Calculated properties

crystal; space group; functional; ρ [g/cm3]; mean nearest-neighbour distance [Å]; cell parameter a [Å]; cell parameter along the c axis [Å]; mean separation ⟨d⟩ between indium and its 6 closest neighbors [Å]
GaInO₃; #148; PBEsol; 6.896; 1.988; 5.242; 14.12; 2.194